DFT results

Formula & Case & Theory & Remark & Result \\
\hline
cubic dysprosium oxide & titanium on the dysprosium site, on the 8a site with 6 O neighbours at a mean 2.28 Å & r2SCAN with HSE06 band edges & this method missed its lab check on levels & E$_{ZPL}$ (hole capture, initial charge 0) 3.95 eV; reorganisation energy λ for hole capture by a centre of charge 0 1.07 eV; average phonon energy ⟨ħω⟩ for hole trapping at a defect of charge 0 61 meV; lower bound on the HR factor for hole capture at charge 0 17.5; classical activation energy for non-radiative capture of a hole by the defect with charge 0 1.94 eV; spectral width of the emission at room temperature (h⁺ capture, initial q = 0) 0.66 eV \\
the reaction WHBr* → WH* + Br* on W(110) & - & RPBE//rev-vdW-DF2 & - & activation energy (E$_{a}$) relative to the adsorbed reactant state 0.53 eV \\
the reaction CH3NH* → CH3N* + H* on Si-terminated MnP-type RhSi(011) (axes b < a < c) & - & harmonic transition-state theory on RPBE//rev-vdW-DF2 & - & decadic logarithm of the forward rate coefficient in s⁻¹ at 200 °C -5.9; decadic logarithm of the forward rate coefficient in s⁻¹ at 300 °C -2.7; decadic logarithm of the forward rate coefficient in s⁻¹ at 400 °C -0.5; log10 of the backward rate constant in site⁻¹ s⁻¹ at 300 °C and unit coverages 8.2 \\
antipolar Pbca phase of ZrO$_{2}$ with Gd substituted on 6.25% of the cation sites and 1.56% of the O sites vacant for charge compensation & clamped to the polar phase's (001) plane at +1% biaxial strain, in its own lowest orientation, one quasi-random Zr30Gd2O63 cell & LDA & not checked against measurements & smallest of the three pseudocubic lattice parameters 4.974 Å; intermediate pseudocubic lattice constant 5.093 Å; long-axis lattice parameter of the pseudocubic cell 5.268 Å \\